First-principles data

Ge2 Ir1 Pd1 (Pmc21, #26) by rSCAN -> cell volume per atom 16 Å³ per atom
K2CrTa5O15 (Cmmm) by PBE+U -> cell volume per atom 13 Å³ per atom